{"formula": "Li2AgAl3O6", "sg": "C2/m", "case": "neutral antisite lithium on the aluminum sublattice (site 1 of 2), 36-atom cell", "xc": "GGA-PBE", "average outward relaxation of the first-neighbor shell around the defect [Å]": 0.157, "maximum host-atom displacement Δr_max [Å]": 0.407}
{"formula": "MgO (magnesia)", "sg": "Fm-3m", "case": "(1 1 0) surface plane, 13.4 Å film", "lab value": "MgO (Fm-3m): electron affinity = 1 eV", "xc": "PBE0@PBE", "CBM depth below vacuum [eV]": 1.92}
{"formula": "Nb2GaC MAX phase", "sg": "P63/mmc", "xc": "r²SCAN", "DOS within ~0.4 eV of E_F [states/eV per atom]": 0.399}
{"formula": "rock-salt niobium(IV) carbide", "sg": "Fm-3m", "case": "(0 0 1) surface plane, 11.1 Å film", "lab value": "NbC (Fm-3m): work function = 4.02 eV (298 K)", "xc": "GGA-PBEsol", "workfunction [eV]": 3.78}
{"formula": "Ga2Al2GeO8", "sg": "C2/m", "case": "neutral copper interstitial, 26-atom cell, from the pure elements", "xc": "PBEsol+D3", "remark": "doubtful: it includes the strain energy of another functional's geometry", "formation energy [eV]": 2.58}
{"formula": "WMoS2Se2", "sg": "Cm", "case": "freestanding sheet, 1 layer", "xc": "r²SCAN", "remark": "doubtful", "electron band mass [m0]": 0.53}
{"formula": "WO2F2 (tungsten dioxydifluoride)", "sg": "Cmcm", "xc": "DFT-LDA", "remark": "doubtful: it includes the strain energy of another functional's geometry", "enthalpy of formation [eV atom⁻¹]": -2.77}
{"formula": "Na2FBr", "sg": "R-3m", "case": "neutral Na interstitial, 52-atom cell, from the pure elements", "xc": "GGA-PBEsol", "formation energy [eV]": 1.83}
{"formula": "CsCl-type LiMg", "xc": "DFT-LDA", "mean atomic volume [Å³ per atom]": 18.9}
{"formula": "NaBiSSe", "sg": "R3m", "case": "(11-20) surface plane, 6.1 Å film", "xc": "PET-MAD-S 1.6 (machine-learned potential)", "surface energy γ [J/m2]": 0.60}
{"formula": "InGa2P3", "sg": "I-4m2", "case": "(1 0 0) surface plane, 5.9 Å film", "xc": "DFT-LDA", "remark": "doubtful: it includes the strain energy of another functional's geometry", "surface energy γ [J/m2]": 0.95}
{"formula": "LaZrBr2", "sg": "R3m", "case": "freestanding sheet, 3 layers", "xc": "PBE+D3(BJ)", "energy of cleavage [J/m2]": 0.34}
{"formula": "Hf2TiN3", "sg": "P-3m1", "case": "neutral nitrogen vacancy (site 1 of 4), 48-atom cell, from the pure elements", "xc": "PET-MAD-S 1.6 (machine-learned potential)", "formation energy [eV]": 2.77}
{"formula": "MoCrSi2", "sg": "P2_1", "case": "(0 0 1) surface plane, 9.4 Å film", "xc": "RPBE", "remark": "doubtful: it includes the strain energy of another functional's geometry", "surface energy γ [J/m2]": 2.14}
{"formula": "Al2NP", "sg": "R3m", "case": "(11-20) surface plane, 5.2 Å film", "xc": "GGA-PBE", "E_vac − E_VBM [eV]": 5.21}
{"formula": "W2Se3Te", "sg": "C2/m", "xc": "HSE06@PBE", "calculated lowest direct band-gap energy E_dir [eV]": 1.573}